DFT results

a mean-field microkinetic model on optB88-vdW//rev-vdW-DF2 (worse than guessing on published processes) predicts that thermal ALD of CoSi2 on Si-terminated CoSi2(111) from Co(acac)3, then SiH3CH3 (doses: 10 Pa for 2 s then 100 Pa for 10 s, with 5 s purges, acac: acetylacetonate) (remark: this model missed its lab check; growth from the precursor alone may be false; the model has no sink for the precursor's carbon, so any that stays limits growth; no growth of CoSi2, with solid SiO2 favoured; that may be false, as this functional puts deposition too far uphill) has a net Co growth per cycle at 100 °C of 0.00 atoms/nm² and a net Si growth per cycle at 100 °C of 0.00 atoms/nm².